Calculated properties

compound & space group & case & method & remark & result \\
\hline
GaAs & #216 & Al substituting for Ga at the As core of a 90° Shockley partial, Burgers vector 1/6⟨112⟩, line along ⟨110⟩, glide plane (111), core structure: glide set, with the double-period reconstruction, one defect per 16.0 Å of line & r²SCAN & - & nearest-neighbour distance of Al in the bulk, charge state 0 2.45 angstrom; Löwdin charge of Al in the bulk, charge state 0 0.36 e; ΔV_rel (bulk, q = 0) 0.3 Å³ \\
C & Fd-3m & W on C's site, charge +1, spin 1/2, about D2d symmetry, nucleus: W with 12 C at 1.86 to 2.60 Å, part of the defect and with the most spin & PBEsol on HSE06 geometries & transition-metal guests' couplings missed their lab check; the orbital term is left out, and may be large; the isotropic part lacks core polarization & b(¹⁸³W) (hyperfine tensor with A∥ = a + 2b) -29.0 MHz \\
amorphous 3:2:1 indium-gallium-zinc oxide & - & O atom (neighbours Zn at 1.97 Å (which has 4 O), Ga at 2.03 Å (5 O), In at 2.06 Å (4 O), In at 2.30 Å (6 O); 2.88 Å from the defect) at an O vacancy with one H 2.3 Å away (charge -1; as H on metal; the missing O was bonded to 2 In and 2 Ga; the metals nearest to the vacant site are In at 1.8 Å, Ga at 2.2 Å, In at 2.4 Å, Ga at 2.4 Å and In at 2.8 Å) & LAK on r²SCAN geometries & such values missed their lab check; a learned potential made the glass; metals trap two of the electrons, and in HSE06 such forms are almost never as stable as charge +1 & ¹⁷O quadrupole coupling constant (C_Q) -2.83 MHz; quadrupole asymmetry parameter η 0.71 \\
α-quartz GeO₂ & #152 & Ag substituting for Ge & r²SCAN with HSE06 band edges & - & ZPL of the conduction-band-to-defect transition (initial charge state 0) 3.00 eV; relaxation energy E_rel (electron capture, initial charge 0) 0.84 eV; mean phonon energy ħω for electron capture at q = 0 65 meV; classical electron capture barrier for charge state 0 1.38 eV; free-to-bound emission linewidth at 300 K (electron capture in charge state 0) 0.60 eV \\
Mo(CH2CHCH2)Cp(CO)2 adsorbed on Mo(110) precovered with 9.1 CO per nm² & - & 1.75 nm² cell & rev-vdW-DF2 & this method missed its lab check on clean surfaces; it may split as it lands & ΔΔE_ads vs. clean surface (positive = weaker binding) 2.19 eV \\
a-InGaO (In:Ga = 1:1) & - & O atom (bonded to 1 In and 2 Ga; 3.23 Å from the defect) at interstitial H (charge -1; as H on metal; nearest metals In at 1.8 Å, In at 2.1 Å, In at 3.1 Å, Ga at 3.3 Å and Ga at 3.3 Å) & r²SCAN & not checked against measurements; a learned potential made the glass; usually not the lowest form at this charge; includes a lasting rearrangement of the glass; without the cell's charged background, about 0.2 eV higher per unit of positive charge; with the core hole its sign may differ & O 1s XPS binding energy shift (initial-state approximation) referenced to the mean of all O sites in the defect-free film 0.18 eV; defect-induced initial-state shift in the O 1s binding energy of the same atom -0.02 eV \\
H-covered Si(001)-2×1, strained by −3.0% in its plane & - & neutral N atom on Si's site, 2.22 nm² cell & RPBE//r²SCAN+rVV10 & r2SCAN+rVV10 missed its lab check; includes a rearrangement of the surface & segregation energy from the ninth atomic layer to the top atomic layer (negative if favourable) -0.70 eV; E_seg(9→3, between dimer rows), negative if favourable 0.26 eV; surface segregation energy from the 9th to the 3rd atomic layer (below a dimer row), negative if favored -0.48 eV; segregation energy from the ninth atomic layer to the fourth atomic layer (between the dimer rows), negative if favorable 0.13 eV; fourth-layer under-dimer-row segregation energy relative to the ninth layer, negative if favourable -0.32 eV; energy to move the atom from the ninth to the sixth atomic layer, negative if favourable 0.03 eV \\
an O vacancy near the interface of amorphous ZrO2 on amorphous Al2O3 & - & 5.2 Å into the amorphous Al2O3 from interface 1, at a site bonded to 3 Al & HSE & one site in one model; this method missed its lab check & Fermi-contact term A_iso for Al-27, atom of highest spin density, q = +1 397.7 MHz \\
bare MgO(100) & - & ordered monolayer of the alcohol C10H5F17O (R-OH → RO* + H*, R = 1H,1H,2H,2H-perfluorodecyl, H* on a surface anion), 2.84 molecules per nm², 1 per cell & rev-vdW-DF2 & protons moved, so the layer isn't quite the equation's product & n(gauche) for the tail bonds 1 per cell; ⟨N_bonds⟩ (molecule–surface) 1 per molecule; O–Mg adsorption bond length (O of the molecule, Mg of the surface) 2.20 angstrom \\
cubic Y2O3 & Ia-3 & N on O's site, charge +2, C1 symmetry & PBEsol at r²SCAN's lattice & - & N–O bond length at the defect 1.381 angstrom \\
aqueous [Ir(C2H8N2)(H2O)4]³⁺ & - & octahedral, singlet, ligand bound by 2 amine N; ligand, in any protonation state: ethylenediamine & ωB97M-V/SMD//B3LYP-D4 with no outer waters & - & HOMO energy -10.467 eV; LUMO energy (may be a diffuse state) 0.317 eV; solvation energy from a continuum solvent model -1866.6 kJ mol⁻¹; μ about the COM 4.69 D \\
3R-MoS2 & R3m & Sr on Mo's site & r²SCAN+rVV10 & the spin is unsure; this charge state isn't settled & on-site magnetic moment of Sr in the 0 charge state, integrated over the PAW sphere 0.07 μ_B \\
fluorite CaF₂ & - & interstitial Ar, with the pure elements as reservoirs & rev-vdW-DF2 with HSE06 band edges & a lower state may be missing; not checked against measurements & formation energy ΔEf with the Fermi level at the center of the bandgap 3.31 eV; ground-state defect charge for EF − EV = Eg/2 0.00 e \\
interstitially incorporated H close to where an amorphous HfO₂ film meets a single layer of WS₂ & - & 4.3 Å into the amorphous HfO2 from interface 1, bonded to 1 Hf + 1 O at charge +1, bonded to 2 Hf at charge -1 & HSE06+D3(BJ) & one site in one model; a metastable level; its depth differs with its charge; this method missed its lab check; includes rebonding & total mass-weighted displacement, 0/-1 8.6 amu^½ Å \\
gas-phase ligand exchange Cu(dmap)2 + Zn(C2H5)2 → Cu(C2H5)(dmap) + Zn(C2H5)(dmap) & - & dmap: 1-dimethylamino-2-propoxide & ωB97M-V//ωB97X-D3(BJ) & - & κ_Eck at 100 °C for the highest-lying TS 1; κ_Eck at 200 °C for the highest-lying TS 1; κ_Eck at 300 °C for the highest-lying TS 1; κ_Eck at 400 °C for the highest-lying TS 1 \\
β-Ga₂O₃ & #12 & defect pair of Cl substituting for O and Li substituting for Ga, charge 0, spin 1/2, on the Ga site with 4 O at a mean 1.84 Å and the O site with 3 Ga at a mean 1.91 Å, about C1 symmetry, nucleus: Li with 3 O at 1.78 to 1.88 Å and 1 Cl at 2.27 Å, part of the defect, 1.88 Å from the atom with the most spin & r²SCAN on HSE06 geometries & - & isotropic hyperfine constant a(⁷Li) -3.52 MHz; ⁷Li dipolar hyperfine coupling T (A∥ = a_iso + 2T) 2.66 MHz; N↑ − N↓ in the atom's Voronoi cell -0.005 electrons \\